When a free-standing Hf$_{0.5}$Zr$_{0.5}$O$_{2}$ slab (parent phase: polar orthorhombic Pca21, orientation: (101), cation layers: 8) (polar axis c, Hf and Zr in alternate planes, with 1 × (O replaced by N on the positive face and O replaced by F on the negative face) per 37 Å² cell) is calculated with r²SCAN+rVV10 (remark: not checked against measurements), the effective coordination number in cation layer 7, counted from the positively polarized surface is 6.6 and the effective coordination number in cation layer 8, counted from the positively polarized surface is 5.2.